First-principles data

DD-PBE0 on HSE06 geometries gives S replacing O in monoclinic InGaZnO4 (IGZO) [P2/m, no. 10] (Ga and Zn ordered in rows, charge +3, spin 1/2, on the O site with 3 In and 1 Zn at a mean 2.12 Å, about C1 symmetry, nucleus: S with 1 O at 1.63 Å, 1 Zn at 2.37 Å and 1 In at 2.49 Å, part of the defect and with the most spin) (remark: this charge is never the stable one; the isotropic part lacks core polarization) an A_iso(³³S) of 76.1 MHz and a uniaxial hyperfine constant (A∥ − a)/2 of sulfur-33 of 54.9 MHz.
DD-PBE0 on HSE06 geometries predicts that a substitutional S atom in diamond cubic silicon [Fd-3m, no. 227] (charge +1, spin 1/2, about C3v symmetry, nucleus: S with 4 Si at 2.42 to 2.46 Å, part of the defect, 2.45 Å from the atom with the most spin) (remark: the isotropic part lacks core polarization) has an A_iso(³³S) of 300 MHz and a uniaxial hyperfine constant (A∥ − a)/2 of sulfur-33 of 0.22 MHz.